{"compound": "BaBi2Sc2O7", "space_group": "R32", "method": "GGA-PBEsol", "average electron effective mass [m₀]": 1.54}
{"compound": "ordered Rb1.5K0.5CuSb", "space_group": "Pm", "system": "-2.4% [100] uniaxial strain", "method": "r²SCAN", "average electron effective mass [m₀]": 0.48}
{"compound": "C10H14N4O3", "space_group": "P-1", "system": "at p = 2 GPa", "method": "TASK", "average electron effective mass [m₀]": 1.89}
{"compound": "Cd3AsCl3", "space_group": "Pm", "method": "HSE06", "average electron effective mass [m₀]": 0.22}
{"compound": "ordered Sn1.5SiGe0.5N4", "space_group": "Cm", "system": "at p = 2.5 GPa", "method": "LDA", "average electron effective mass [m₀]": 0.33}
{"compound": "MgSn2Se3", "space_group": "C2/m", "system": "C2/m-ordered", "method": "vdW-DF-cx", "average electron effective mass [m₀]": 0.22}
{"compound": "ordered In0.625Ga0.375Se", "space_group": "P3m1", "method": "rev-vdW-DF2", "remark": "doubtful: the gap is so narrow that the bands may be inverted", "average electron effective mass [m₀]": 0.07}
{"compound": "Ta3N5", "space_group": "Cmcm", "system": "+1% biaxial strain in the (100) plane, other dimensions held", "method": "r²SCAN", "average electron effective mass [m₀]": 0.46}
{"compound": "Cd3Mg3S2Se4", "space_group": "P3m1", "method": "N12", "average electron effective mass [m₀]": 0.17}
{"compound": "Mg4CdZnS6", "space_group": "P2/m", "system": "at 4 GPa", "method": "r²SCAN", "average electron effective mass [m₀]": 0.33}
{"compound": "Mg5HgS4Se2", "space_group": "P3m1", "system": "(11-20)-plane biaxial strain: -4.5%", "method": "MGGAC", "average electron effective mass [m₀]": 0.31}
{"compound": "CsInMo2O8", "space_group": "P-3m1", "method": "GGA-PBEsol", "remark": "doubtful", "average electron effective mass [m₀]": 2.95}